DFT results

rev-vdW-DF2 predicts that 1T-VTe2 (+3% (0001) biaxial strain, out-of-plane dimension fixed) has a mean nearest-neighbour (NN) spacing of 2.720 Å, a shortest Te–X distance (X in the first shell) of 2.720 Å and a maximum distance from Te to its first-shell neighbors of 2.720 Å.

DFT (r2SCAN) gives Ni2CuSn2 (P3m1) (constrained to the Ni2AuSn2 lattice) a mean nearest-neighbour (NN) spacing of 2.584 Å and a ⟨d⟩ from the Cu site to its 11 NNs of 2.814 Å.

DFT (r2SCAN) gives Ca2Pd3AgGa4 (P-4m2) (+1% (001) biaxial strain, out-of-plane dimension fixed) a mean nearest-neighbour (NN) spacing of 2.682 Å, a shortest Ga–X distance (X in the first shell) of 2.514 Å and a maximum distance from Ga to its first-shell neighbors of 2.588 Å.

DFT (PBEsol) gives CrPdP (P-62m) (120° magnetic order) a mean nearest-neighbour (NN) spacing of 2.401 Å.

DFT (r2SCAN) gives TiMn2Fe5 (I4/mmm) (+3% biaxial strain in the (001) plane, other dimensions held) (remark: doubtful) a mean nearest-neighbour (NN) spacing of 2.607 Å, a shortest Mn–X distance (X in the first shell) of 2.607 Å and a maximum distance from Mn to its first-shell neighbors of 2.748 Å.

DFT (r2SCAN) gives MAX-phase Nb2GaC (uniaxial [11-20] strain of +2.4%, laterally clamped) a mean nearest-neighbour (NN) spacing of 2.348 Å, a shortest C–X distance (X in the first shell) of 2.183 Å and a maximum distance from C to its first-shell neighbors of 2.206 Å.

HSE06+D3 predicts that C5H13Cl3N2Cd (P21) (on the lattice of C5H13Cl3N2Zn) has a mean nearest-neighbour (NN) spacing of 1.268 Å and a ⟨d⟩ from the Cd site to its 5 NNs of 2.459 Å.

DFT (PBEsol) gives CoFe (Cmme) ([010], [100] shear strain component = +1.12%) a mean nearest-neighbour (NN) spacing of 2.404 Å, a shortest Fe–X distance (X in the first shell) of 2.404 Å and a maximum distance from Fe to its first-shell neighbors of 2.436 Å.

DFT (r2SCAN) gives Zr2TiAg3 (P4/mmm) (constrained to the Zr2TiZn3 lattice) a mean nearest-neighbour (NN) spacing of 2.795 Å and a first-shell ⟨d⟩ at the Ag site of 2.958 Å.

DFT (r2SCAN) gives AgCu2S2O10 (C2/m) (-3% uniaxial strain along [010], other dimensions held) a mean nearest-neighbour (NN) spacing of 1.567 Å, a shortest S–X distance (X in the first shell) of 1.454 Å and a maximum distance from S to its first-shell neighbors of 1.495 Å.

r2SCAN+rVV10 predicts that B3N2As (R32) (-2.25% biaxial strain in the (0001) plane, other dimensions held) has a mean nearest-neighbour (NN) spacing of 1.529 Å, a shortest N–X distance (X in the first shell) of 1.423 Å and a maximum distance from N to its first-shell neighbors of 1.439 Å.

DFT (r2SCAN) predicts that ordered Sr2PCl0.5I0.5 (R-3m) (constrained to the Ca4P2ClI lattice) has a mean nearest-neighbour (NN) spacing of 2.962 Å and a first-shell ⟨d⟩ at the Sr site of 2.938 Å.